Simulation summary

Formula, System, Functional, Minimum bond length from adsorbed-species fluorine to surface molybdenum [Å]
F adatom on Mo(110) precovered with 3.6 F atoms per nm², slab area 1.12 × 10⁻¹⁴ cm² per cell, rev-vdW-DF2, 2.11